interstitial hydrogen in amorphous InGaZnO4, q = +1, O–H group with O–Zn = 2.03, 2.07 Å, O–In = 2.35 Å, H···O = 2.41 Å to the next O | DFT-r2SCAN (remark: a learned potential made the glass; this method's wavenumbers just missed their lab check) | harmonic ν(O-H): 3677 cm^-1 | O-H bond length: 0.970 Å | Q_B(H): 0.58 e
H_i in a-In-W-O (In:W = 5:1), charge state -1, H forms a hydroxyl on an O with three In neighbours (2.09, 2.27, 2.49 Å), nearest other O 1.97 Å from H | DFT-r2SCAN (remark: a learned potential made the glass; this method's wavenumbers just missed their lab check) | harmonic ν(O-H): 3544 cm^-1 | O-H bond length: 0.976 Å | Q_B(H): 0.61 e
interstitial hydrogen in amorphous SnO2, q = +1, hydroxyl site: O coordinated by Sn (2.12 Å), Sn (2.15 Å), next O 2.11 Å away from H | DFT-r2SCAN (remark: a learned potential made the glass; this method's wavenumbers just missed their lab check) | harmonic ν(O-H): 3642 cm^-1 | O-H bond length: 0.972 Å | Q_B(H): 0.64 e
interstitial H in amorphous In-Si-Zn oxide (In:Si:Zn = 3:1:2), charge -1, as a hydroxyl whose O is bonded to Zn at 2.01 Å, Zn at 2.03 Å, In at 2.28 Å, with the next O 1.79 Å from H | DFT-r2SCAN (remark: a learned potential made the glass; this method's wavenumbers just missed their lab check) | harmonic ν(O-H): 3474 cm^-1 | O-H bond length: 0.977 Å | Q_B(H): 0.59 e
hydrogen interstitial defect in amorphous In-Ga-Zn oxide of metal composition In:Ga:Zn = 3:1:2, charge state +1, H forms a hydroxyl on an O with three Zn neighbours (1.92, 2.03, 2.15 Å), nearest other O 2.11 Å from H | DFT-r2SCAN (remark: a learned potential made the glass; this method's wavenumbers just missed their lab check) | harmonic ν(O-H): 3614 cm^-1 | O-H bond length: 0.973 Å | Q_B(H): 0.61 e
H_i in a-In-Sn-O (In:Sn = 5:1), q = -1, hydroxyl site: O coordinated by In (2.09 Å), In (2.11 Å), next O 1.45 Å away from H | DFT-r2SCAN (remark: a learned potential made the glass; this method's wavenumbers just missed their lab check) | harmonic ν(O-H): 2653 cm^-1 | O-H bond length: 1.015 Å | Q_B(H): 0.63 e
interstitial H in amorphous Sn-Zn oxide (Sn:Zn = 1:2), charge +1, as a hydroxyl whose O is bonded to Zn at 1.96 Å, Zn at 2.03 Å, with the next O 1.65 Å from H | DFT-r2SCAN (remark: a learned potential made the glass; this method's wavenumbers just missed their lab check) | harmonic ν(O-H): 3056 cm^-1 | O-H bond length: 0.997 Å | Q_B(H): 0.62 e
interstitial H in amorphous In-Hf-Zn oxide (In:Hf:Zn = 3:1:2), charge -1, as a hydroxyl whose O is bonded to Hf at 2.14 Å, In at 2.17 Å, In at 2.43 Å, with the next O 1.65 Å from H | DFT-r2SCAN (remark: a learned potential made the glass; this method's wavenumbers just missed their lab check) | harmonic ν(O-H): 3025 cm^-1 | O-H bond length: 0.999 Å | Q_B(H): 0.60 e